DFT results

Compound  Case  Method  Remark  ΔE‡ (from the adsorbed state) [eV]  Transition state energy with respect to the isolated reactants [eV]  Activation energy of the reverse reaction starting from the adsorbed products [eV]  Overall energy barrier including desorption (largest rise from any state to a later one) [eV]
Ge(100)-(2×1) with one OH and one H per dimer, all OH on the same side of the dimer row  reaction O-H* + GaMe3 → O-GaMe2* + CH4 (first ligand exchange), surface supercell of 1.28 nm²  HSE06-D3(BJ)//r²SCAN+rVV10  r2SCAN+rVV10 missed its lab check on barriers  1.01  -0.04  1.48  1.01